Calculated properties

Compound	Space group	Case	Method	Average outward relaxation of the first-neighbor shell around the defect [Å]	Maximum host-atom displacement Δr_max [Å]
V2Ir9Ni	P4/mmm	neutral Ir vacancy (site 2 of 4), 48-atom cell	r2SCAN	-0.021	0.035
W3Ta2	R-3m	neutral V_W center (next to 4 Ta and 4 W), 35-site supercell	r2SCAN	-0.051	0.082
AlAu2Ti5	I4/mmm	neutral Al_Ti center (next to 2 Al, 4 Au and 6 Ti), 32-site supercell	r2SCAN	0.005	0.055
AlZnYLa	F-43m	neutral Al_Y center, 32-site supercell	r2SCAN	-0.045	0.159
Ca3SrBa4	P4/mmm	neutral V_Ba center, 32-site supercell	r2SCAN	-0.283	0.481
Zn2MgO3	Pmn2_1	neutral V_Mg center, 48-site supercell	r2SCAN	0.242	0.278
YScAsSe	R3m	neutral Y vacancy, 52-atom cell	r2SCAN	0.047	0.150
CdHgTe2	P3m1	neutral Te vacancy (site 2 of 6), 36-atom cell	r2SCAN	-0.508	1.044
CoIr4La2As3	P-4m2	neutral V_Ir center (site 2 of 3), 30-site supercell	r2SCAN	-0.079	0.095
Co5Fe2Si	Pbam	neutral Co_Si center, 32-site supercell	r2SCAN	0.004	0.019
AlGa5In2P8	P3m1	neutral V_P center (site 3 of 8), 48-site supercell	r2SCAN	-0.291	0.338
W2SSe3	Pmm2	neutral W vacancy (site 3 of 4), 24-atom cell	r2SCAN+D3(BJ)	-0.013	0.072
Ru3TiO8	P2/m	neutral V_Ru center (site 1 of 2), 48-site supercell	r2SCAN	0.222	0.281
ZnPt2Sc	I4/mmm	neutral Pt_Sc center, 32-site supercell	r2SCAN	-0.036	0.118
Ba2SrAg	R3m	neutral Ba vacancy (3-fold site), 28-atom cell	r2SCAN	-1.117	1.136
CrRbC2O6	R-3	neutral V_C center, 40-site supercell	r2SCAN	0.298	0.355